Crystal; Symmetry; System; Method; Remark; WF [eV]
SnCuO2; #99; atomically thin sheet, N = 2 layers; PBE+D3(BJ); doubtful: the k-mesh, or the interpolation on it, may be too coarse; 5.00